First-principles data

Compound & Symmetry & System & Functional & Remark & Result \\
\hline
amorphous mixed oxide of indium, gallium and zinc in the atomic proportions 5:1:6 & - & Zn atom (bonded to 5 O; to 4 O without the defect; 2.05 Å from the defect) at an O vacancy holding one H (charge +1; as H on metal; the missing O was bonded to 2 In and 2 Zn; nearest metals Zn at 2.0 Å, In at 2.1 Å, In at 2.1 Å, Ga at 3.7 Å and Ga at 3.7 Å) & HSE06 on r²SCAN geometries & such values missed their lab check; a learned potential made the glass; includes a lasting rearrangement of the glass & ⁶⁷Zn NQCC (C_Q) -27.8 MHz \\
C₃-back-bonded Si dangling bond near the polar-face interfaces of nitrided SiO$_{2}$ with 4H-SiC & - & 0.7 Å into the 4H-SiC from interface 1, the Si face, (0001), of 4H-SiC against nitrided SiO2, total charge 0, reaction: Si• + NH3 → Si-NH2 + H & HISS & one path at one site in one model; the bonds that change differ from those named; not checked against measurements & barrier height for the reverse reaction 0.50 eV \\
amorphous-phase Ga$_{2}$O$_{3}$ & - & O atom (bonded to 3 Ga; 2.23 Å from the defect) at interstitial H (charge -1; as H on metal; nearest metals Ga at 1.5 Å, Ga at 2.6 Å, Ga at 2.6 Å, Ga at 2.7 Å and Ga at 3.4 Å) & r²SCAN & such values missed their lab check; a learned potential made the glass; usually not the lowest form at this charge & ¹⁷O quadrupolar coupling constant C_Q 4.93 MHz; quadrupolar asymmetry parameter η$_{Q}$ 0.76 \\
a bilayer of ZrSSe (S-Zr-Se from the bottom) on ZrSSe (Se-Zr-S from the bottom) in AcB AcB stacking & - & sites lettered from the bottom, anions in capitals & r²SCAN+rVV10 & not checked against measurements & calculated VBM–CBM gap 0.99 eV \\
OH-terminated α-cristobalite SiO$_{2}$(101) with 4.9 OH nm⁻² as single silanols & - & reaction O-H* + SnMe4 → O-SnMe3* + CH4 (first ligand exchange), in-plane supercell area of 1.63 nm² & r²SCAN+rVV10 & - & E$_{HOMO}$ (slab, vs. vacuum, after reaction, any gas product removed) -6.98 eV; slab LUMO energy relative to vacuum after the reaction step (any gaseous product removed) -1.24 eV; change in slab dipole per cell along the outward normal from before to after the step, once any volatile product has left 0.42 e Å \\
α-Al$_{2}$O$_{3}$ & - & complex of nitrogen incorporated on the oxygen sublattice and hafnium incorporated on the aluminum sublattice ($\mathrm{N_{O}}$–$\mathrm{Hf_{Al}}$), charge +1, spin 1/2, about C1 symmetry, nucleus: Al with 5 O at 1.81 to 2.04 Å and 1 N at 1.93 Å, 1.93 Å from the atom with the most spin & DD-PBE0 on HSE06 geometries & - & integrated spin magnetization in the atom's Voronoi volume 0.000 electrons \\
InGaZnO$_{4}$ in a low-density amorphous state at 4.75 g/cm³ & - & O atom (bonded to 1 In, 1 Ga and 1 Zn; 3.28 Å from the defect) at an O vacancy holding two H (charge 0; as two H on metals; the missing O was bonded to 2 In, 1 Ga and 1 Zn; nearest metals In at 2.0 Å, Ga at 2.3 Å, Zn at 2.6 Å, In at 2.6 Å and Zn at 3.5 Å) & r²SCAN & such values missed their lab check; a learned potential made the glass; includes a lasting rearrangement of the glass & ¹⁷O quadrupolar coupling constant C_Q 5.71 MHz; quadrupolar asymmetry parameter η$_{Q}$ 0.23 \\
CoCl$_{2}$(10$\bar{1}$4) surface with one added formula unit of CoCl$_{2}$ & - & ligand transfer Cl* + HCOOH → HCOO* + HCl, which hands HCOO to the added Co atom (originally bonded to 4 Cl), surface area of 1.49 nm² per cell & RPBE//r²SCAN+rVV10 & r2SCAN+rVV10 missed its lab check on barriers; a lower path may exist; the saddle may be that of another motion & energy barrier from the adsorbed state 1.13 eV; transition-state energy vs. reactants at infinite separation 0.50 eV; activation energy of the reverse reaction, measured from an intermediate 0.26 eV; overall energy barrier, desorption included (largest energy rise from any state to any later state) 1.15 eV \\
monoclinic HfO$_{2}$ & P2$_{1}$/c & complex of the hydrogen interstitial and titanium incorporated on the hafnium sublattice ($\mathrm{H_{i}}$–$\mathrm{Ti_{Hf}}$), μ$_{tot}$(q = -1) = 0 μB, μ$_{tot}$(q = -2) = 1 μB, q = -2 in a metastable atomic configuration & HISS & one charge is never the lowest (negative U); the pair isn't bound at some charges; such values missed their lab check & Franck–Condon relaxation energy in charge state -1 after a vertical transition from charge state -2 1.74 eV; Franck–Condon relaxation energy in charge state -2 after a vertical transition from charge state -1 1.42 eV \\
the reaction acac* + NH3* → Hacac* + NH2* on Rh(100) & - & Hacac: acetylacetone (enol), acac: acetylacetonate & optB88-vdW//rev-vdW-DF2 & the same calculation in rev-vdW-DF2 missed its lab check & E$_{a}$ relative to separately adsorbed reactants 0.74 eV \\
transition state for gas-phase ligand exchange between Pt(CH$_{2}$CHCH$_{2}$)$_{2}$ and Ga(CH$_{3}$)$_{3}$ to give Pt(CH$_{2}$CHCH$_{2}$)(CH$_{3}$) and Ga(CH$_{2}$CHCH$_{2}$)(CH$_{3}$)$_{2}$ & - & singlet PES & ωB97X-D3(BJ) & - & d(Ga–C) of the forming bond 2.33 Å; Ga–C Mayer bond order (forming bond) 0.48 \\
amorphous gallium-zinc oxide (5:1 Ga:Zn) & - & Ga atom (neighbours O at 1.78, 1.83, 1.87 and 1.91 Å; nearest metal Ga at 3.12 Å; 2.39 Å from the defect) at interstitial H (charge +1; as a hydroxyl; nearest metals Ga at 2.4 Å, Ga at 2.5 Å, Ga at 2.5 Å, Zn at 3.0 Å and Ga at 3.1 Å) & LAK on r²SCAN geometries & such values missed their lab check; a learned potential made the glass & C_Q (e²qQ/h) of ⁷¹Ga 22.0 MHz; quadrupolar asymmetry parameter η$_{Q}$ 0.48 \\